| Formula | Symmetry | Theory | Shortest Ag–S bond length [Å] | Shortest Y–S bond length [Å] |
|---|---|---|---|---|
| Ag3YS3 | R-3 | r²SCAN | 2.53 | 2.74 |